Computed values

| crystal | system | functional | remark | result |
|---|---|---|---|---|
| surface reaction CH$_{3}$CH$_{2}$I_ads → CH$_{2}$CH$_{2}$I_ads + H_ads on Ru(0001) with 2.9 × 10¹⁴ cm⁻² of preadsorbed CH$_{2}$CHCH$_{2}$ | surface cell area 1.02 nm² | harmonic transition-state theory on optB88-vdW//rev-vdW-DF2 | the same calculation in rev-vdW-DF2 missed its lab check on clean surfaces' barriers | log10 k$_{f}$(200 °C) in s⁻¹ 2.4; log10 k$_{f}$(300 °C) in s⁻¹ 4.1; log10 k$_{f}$(400 °C) in s⁻¹ 5.3 |
| antiparallel two-layer stack with SnS$_{2}$ below, MgCl$_{2}$ above and atomic planes ordered AbC BaC from the bottom up | sites labeled bottom to top, uppercase for anions and lowercase for cations, strained to the same lattice parameter | rev-vdW-DF2 with spin-orbit coupling | not checked against measurements | VBM with respect to the top-side vacuum level (at 0.28 of the way from Γ to M) -6.800 eV; layer-resolved VBM weight (layer 1, numbered bottom to top) 100 %; layer-resolved VBM weight (layer 2, numbered bottom to top) 0.00 %; conduction band edge at M with respect to the vacuum level above the slab -5.336 eV; contribution of layer 1 from the bottom to the conduction band minimum 99 %; contribution of layer 2 from the bottom to the conduction band minimum 1 % |
| step Mo((CH$_{3}$)$_{3}$CN)2(N(CH$_{3}$)$_{2}$)2* ⟶ Mo((CH$_{3}$)$_{3}$CN)2(CH$_{3}$NCH$_{2}$)(N(CH$_{3}$)$_{2}$)* + H* over Mo(321) bearing 5.4 × 10¹⁴ CH$_{3}$ cm⁻² | surface cell area 1.67 nm² | r²SCAN+rVV10//rev-vdW-DF2 | the same calculation in rev-vdW-DF2 missed its lab check on clean surfaces' barriers; the layer rearranges into a higher form than its reference, and a lower one may exist; an adsorbed state may be short-lived; the barrier may be far too high, as the path may not begin at the reactant's lowest pose; the search may have missed a lower arrangement of the layer | activation energy from the adsorbed reactant 1.10 eV |
| C at the Σ13 (510)[001] symmetric tilt grain boundary in bcc W | interstitial, 3.91 solute atoms per nm² | LAK + Landauer transport | the same calculation in r2SCAN missed its lab check on pure metals' clean boundaries; may not be converged | RA_doped − RA_clean 0.781 fΩ m²; RA product 1.64 fΩ m²; mean probability of electron backscattering at the interface 55.9 %; specific Landauer conductance (per unit area) 0.3416 ×10¹⁵ S/m² |
| Si3Ge (P-4m2) with Tl on 12.5% of the Ge sites (1.5×10²¹ cm⁻³) | ordered alloy, periodic array of neutral dopants, at the undoped r2SCAN lattice, no spin-orbit coupling | HSE06 on r²SCAN geometries | this method missed its lab check; the band is ill-defined at some k-points; the mass is rough, as the band is strongly mixed | hole Drude effective mass 0.380 m_e; bare plasma frequency ω$_{p}$ 2.34 eV |
| the reaction CoCl2* → CoCl* + Cl* on Si-terminated CoSi2(111) precovered with 5.4 CH3 per nm² | 1.12 nm² cell | r²SCAN+rVV10//rev-vdW-DF2 | this method puts whole depositions too far uphill; the surface itself rearranges; the layer rearranges into a lower form than its reference | reaction energy with each species adsorbed separately -0.24 eV |
| amorphous In-Ga-Zn oxide (In:Ga:Zn = 2:1:3) | Zn atom (bonded to 4 O; to 5 O without the defect; 2.45 Å from the defect) at an O vacancy holding two H (charge +2; as one H on metal and a hydroxyl; the missing O was bonded to 3 In and 1 Zn; nearest metals In at 2.1 Å, In at 2.1 Å, Zn at 2.5 Å, In at 2.6 Å and Zn at 3.2 Å) | HSE06 on r²SCAN geometries | such values missed their lab check; a learned potential made the glass | C_Q(⁶⁷Zn) 19.2 MHz |
| amorphous InGaZnO_x (In/Ga/Zn molar ratio 3/1/1) | In atom (neighbours O at 2.09, 2.26, 2.27, 2.29, 2.31 and 2.34 Å; nearest metal Ga at 3.08 Å; 3.84 Å from the defect) at an O vacancy (charge +2; the missing O was bonded to 2 In and 1 Ga; nearest metals Ga at 1.8 Å, In at 2.0 Å, In at 2.5 Å, In at 3.4 Å and Zn at 3.5 Å) | LAK ΔSCF on r²SCAN geometries | not checked against measurements; a learned potential made the glass; includes a lasting rearrangement of the glass; without the cell's charged background, about 0.2 eV higher per unit of positive charge | ΔBE(In 3d) relative to the In mean in the defect-free film 0.91 eV |